DFT results

- amorphous Ta2O5 between TiN(001) electrodes, model's 49 O atoms bonded to two Ta in the amorphous Ta2O5 in a stack: PBEsol on r²SCAN geometries (remark: atoms' shifts narrowly missed their lab check; one small model of the interface; the shift's zero is unsure by a few tenths of an eV) mean oxygen 1s core-level binding-energy shift (initial state) from the average over the amorphous Ta2O5 region 3 to 5.5 Å from the metal -0.07 eV, lowest initial-state O 1s chemical shift referenced to the mean peak position in amorphous Ta2O5 between 3 and 5.5 Å from the metal -0.57 eV, maximum initial-state ΔE_B(O 1s) relative to the mean E_B at 3–5.5 Å from the metal in amorphous Ta2O5 0.50 eV
- gas-phase electron-impact dissociative ionization e + Se(SiH3)Cl → SeCl⁺ + SiH3 + 2e: ωB97M-V//ωB97X-D3(BJ) (remark: not checked against measurements) 0 K thermochemical limit for the reaction 12.33 eV
- Mo (space group Im-3m), free-standing 0.67 nm thick (110) film, 3 atomic layers: RPBE on rescaled r²SCAN geometries (remark: this method missed its lab check on elements' work functions) work function 4.54 eV
- isolated system of one neutral lithium atom and one neutral barium atom, collision treated classically, repulsive wall only, lowest state found, as a function of relative translational energy: scalar-relativistic PBE0 (remark: not checked against measurements) transport cross-section σ_tr at E = 100 eV 2.53 Å², transport cross-section σ_tr at E = 300 eV 1.28 Å², transport cross-section σ_tr at E = 1000 eV 0.531 Å², transport cross-section σ_tr at E = 3000 eV 0.209 Å²
- monoclinic hafnium zirconium oxide (HfZrO4) (space group Pc), H_{i}-F_{O} complex, polar orthorhombic phase, Hf and Zr in alternate (001) planes, charge +1, spin 1/2, on the O site with 1 Hf and 2 Zr at a mean 2.11 Å, about C1 symmetry, nucleus: F with 2 Zr at 2.20 to 2.30 Å, 1 Hf at 2.25 Å and 1 O at 2.46 Å, part of the defect, 2.2 Å from the atom with the most spin: PBEsol on HSE06 geometries (remark: this charge is never the stable one; in a test radical the isotropic part was over 25% off the all-electron value) ¹⁹F isotropic hfc constant -0.85 MHz, ¹⁹F axial hyperfine parameter (A∥ − a_iso)/2 6.19 MHz
- clean AlN(10-10), band of the wag of NH2 bonded to Al and N (one mode per cell) at the reacting site after the step N2H4(g) → N2H3* + H* (at two bonded surface atoms (bare Al and bare N)), 1.2 nm² per periodic cell: r²SCAN+rVV10 (remark: the product may have lower forms) relative contribution of the named vibration to the band 79 %
- missing oxygen atom in amorphous In-Ga-Zn oxide with In, Ga and Zn in the atomic ratio 2:3:1, independent structural model 7 with 174 atoms: DD-PBE0 (remark: a learned potential made the glass; not checked against measurements) depth of the thermodynamic transition level ε(+2/0) below the CBM, using the most stable site for each charge 0.13 eV
- Al atom adsorbed on the surface of a freestanding 1T-PtS2 monolayer: dielectric-dependent range-separated hybrid r²SCAN (remark: the same atoms are lower as another defect; such values missed their lab check) charge-state transition level (0/-1) referenced to the VBM 2.51 eV, charge-state transition level (0/-1) under the CBM 0.65 eV, position of the 0/-1 defect transition level relative to E_vac -4.76 eV